formula	space group	method	depth of the other spin channel's band edge below the valence band maximum [eV]	energy separation between the spin-up and spin-down conduction band minima [eV]
monoclinic Cr2Na2AsSe6	C2/m	DFT-r2SCAN	0.23	1.81
MgV2O2F6	P1	r2SCAN+U	2.12	0.86
monoclinic KMnC3N3	P21/c	DFT-r2SCAN	0.79	2.25
CsAgMnCl6	P312	r2SCAN+U+rVV10	0.38	4.16
rhombohedral Mn2BiTlO6	R3	r2SCAN+U	1.15	0.03
orthorhombic CoYb2BaO5	Pnma	r2SCAN+U	0.25	0.29
CaRhTeO6	P-31c	DFT-r2SCAN	0.21	2.26
triclinic C10H22MnN4O16P4	P-1	r2SCAN+U+rVV10	1.14	0.00
triclinic C28H30MnN4O8	P-1	r2SCAN+rVV10	2.05	0.03
monoclinic V5Sr3S11	C2/c	DFT-r2SCAN	0.31	0.09
rhombohedral Ac3CeO6	R-3	r2SCAN+U	3.13	0.03
rhombohedral PaCe3Cs3Se8	R-3m	r2SCAN+rVV10	0.21	0.03
monoclinic VCaTlBr6	C2/c	r2SCAN+U+rVV10	0.00	1.25
trigonal TiAmSbO6	P312	DFT-r2SCAN	2.16	0.80
monoclinic C5H14N2O7Se2V	P21	r2SCAN+rVV10	2.01	0.12
Fe6OF11	P1	r2SCAN+U	0.02	1.68
triclinic Fe4O3F5	P-1	r2SCAN+U	1.00	0.15
monoclinic EuCrO5H	P21/c	DFT-r2SCAN	0.11	2.22
Cu(H2PO2)2	P21/c	r2SCAN+rVV10	0.03	3.43
monoclinic VMnTlBr6	C2	r2SCAN+U+rVV10	0.36	1.33
Mn5Ge3Br16	Cm	r2SCAN+U+rVV10	0.03	0.02
monoclinic C6H14CuO8	P21/c	r2SCAN+rVV10	0.59	2.97
K2Co(SeO4)2·6H2O Tutton's salt	-	r2SCAN+U	0.28	0.02
triclinic C16H32CoN6O14	P-1	r2SCAN+rVV10	0.46	0.49
CdRuF6	R-3	DFT-r2SCAN	0.72	1.44
K3Ni2O4	P21/m	r2SCAN+U	0.04	0.60
triclinic PuPbLi2Br8	P-1	r2SCAN+U	0.02	1.29
triclinic C22H24Eu2O16	P-1	r2SCAN+rVV10	0.04	3.28
Cu2NpRuO8	Cmmm	r2SCAN+U	0.10	0.03
tetragonal CoMg30YO32	P4/mmm	r2SCAN+U	0.83	0.02
C12H24MnN10O8	P-1	r2SCAN+rVV10	1.54	0.05
monoclinic PuCaNa2Br8	P2/m	r2SCAN+U	0.01	1.19